- trigonal Al2Tl2SeTe3 (#156): rVV10 mass density 5.781 g/cm^3, mean distance to the closest neighbouring atom 2.731 Å, a 4.217 Å, c lattice constant 17.24 Å, average Tl-site bond length (4 nearest neighbors) 2.861 Å
- monoclinic TiZrSr2O6 (#12): r2SCAN+D3(BJ)-ATM softest optical mode frequency at q = 0 (negative if unstable) 60.03 cm⁻¹, average ε∞ 4.835, static refractive index n(0) averaged over directions 2.199
- trigonal Bi2GaIn (#156): DFT-PBEsol bulk modulus 38 GPa
- monoclinic SnSr3Li4GeN6 (#8): LAK (remark: doubtful: it includes the strain energy of another functional's geometry) mixing enthalpy with respect to C2/m Li4Sr3Ge2N6 and C2/m Li4Sr3Sn2N6 5.520 meV atom⁻¹